Simulation summary

Crystal & Space group & Functional & Remark & Energy of mixing from BeCu2SiSe4 and BeAu2SiSe4 in the I-42m structure [meV/atom] \\
\hline
BeCuAuSiSe4 & I-4 & PET-OMAD-S (machine-learned potential) & doubtful: the cell and its end members may not have kept one structure & 2.306 \\